First-principles data

Formula; Case; Functional; Remark; Transition level above valence band of Si0.75Ge0.25 (0/-2) [eV]
B on Si's site with added H near the interface of pseudomorphic Si0.75Ge0.25 on Si(001); 3.4 angstroms inside the Si0.75Ge0.25 from interface 1; HISS; "one site in one model; one charge is only metastable; the passivant doesn't stay bonded at the defect; the same calculation in HSE06 missed its lab check"; 1.31